Simulation summary

compound; symmetry; system; theory; remark; result; observed
W₃TaS₂Se₆; Pm; -; GFN1-xTB (tight binding); -; volume 18.0 Å³ per atom; -
LiTaO₃ (lithium tantalate); C2/c; -; revPBE; -; formation energy -2.52 eV per atom; LiTaO3 (hexagonal, R3c): formation enthalpy -1419.2 kJ/mol (298 K)
RbCs₅I₆; P3̄m1; -; DFT (LDA); -; hole mass (harmonic mean over directions) 1.121 m_e; -
SnCdS₂; R3m; +0.75% uniaxial strain along [1-100]; PBE+D3(BJ); doubtful; "mean electronic relative permittivity 9.246; long-wavelength refractive index (mean over directions) 3.041"; -
Y2ScInN4; R3m; -3% biaxial strain in the (0001) plane; DFT-PBEsol; -; mean electron effective mass 0.33 electron masses; -
NbTi₅C₃N₃; P3m1; -3% uniaxial strain along [1-100]; GFN1-xTB (tight binding); -; volume 8.9 Å³ per atom; -
BiZn₂Br; R3m; -; PBE+D3(BJ); doubtful; lattice constant c 20.46 Å; -
Ni₆FePt; Fm3̄m; +1.5% biaxial strain in the (001) plane, other dimensions held; PET-OMat-S (machine-learned potential); -; "energy relative to the unstrained cell 6.687 meV/atom; mean in-plane stress, positive in tension 6.016 GPa"; -
BAlAsSb; R3m; -; DFT (LDA); without LO-TO splitting; highest zone-center phonon frequency 562 cm⁻¹; -
SnSiGe₂; R3m; -; DFT-PBE; -; volume 25.8 Å³ per atom; -
Sr₃SbCl₃; Pm3̄m; -; PBE+D3; -; mean electron effective mass 0.41 electron masses; -
rock-salt SnTe; Fm-3m; -; RPBE; -; bulk modulus 36 GPa; bulk modulus 44.7 GPa (cubic, single crystal, 150 K, from single-crystal elastic constants)